Formula	Space group	Case	Theory	Remark	Result
corundum (aluminum oxide)	-	Zn_Al–Zn_Al, in its lowest form at each charge	DD-r2SCAN	its two charges lie on unlike sites or axes; not checked against measurements	(-/0) CTL above the VBM 2.02 eV; dε(0/-1)/dP, referenced to the VBM -4 meV/GPa; d[E_C − ε(0/-1)]/dP 54 meV/GPa
Ga₇AlAs₈	F4̄3m	Moᵢ, an ordered alloy	DD-RSH-CAM	a lower state may be missing; spin-orbit coupling matters here, and is left out; less sure for a partly filled d or f shell; this method missed its lab check	(+/2+) CTL above the VBM 0.42 eV; (+/2+) CTL below the CBM 1.29 eV; (0/+) CTL above the VBM 0.91 eV; (0/+) CTL below the CBM 0.80 eV